{"formula": "cubic BN", "sg": "F-43m", "case": "molybdenum dopant on a boron site (Mo_B), +1 charge state with 2 unpaired e⁻", "xc": "r2SCAN meta-GGA", "Mo off-site displacement Δr [Å]": 0.00}